DFT results

SiO2 (amorphous, 4.1 surface OH per nm²), C atom (in a molecule with no bond to the surface; bonded to 2 H, C and Si) of intact adsorbed Si(nPr)(OMe)3, 0.69 nm⁻² coverage / r2SCAN on r2SCAN+rVV10 geometries (remark: one small patch, and a learned potential made the glass; the surface is metastable, as it has a lower form) / Bader charge on C in the ground state: -0.76 e / q_Bader(C) with the core hole (hole charge included): -1.43 e / adsorbate Bader electron gain in the core-hole state (overstates charge transfer): 0.06